Simulation summary

* bare monoclinic HfO2(-111), C atom (bonded to 3 H and C; one of 4 alike) of intact adsorbed Hf(NEtMe)4, coverage 0.76 per nm²: HSE06 ΔSCF on r2SCAN+rVV10 geometries (remark: its lab check passed, but had no case like this) EB(C 1s) (adsorbate-free surface E_vac = 0, calibrated to one experimental line) 289.89 eV